Q: What does HSE06 give for L12 Pt3Al ((111) in-plane biaxial strain of -2%)?
A: The computed electronic band gap is 0.0 eV.

Q: What does HSE06 give for a two-dimensional (2D) nanosheet of Bi1 In1 Sn1 Te4?
A: The computed electronic band gap is 0.6 eV.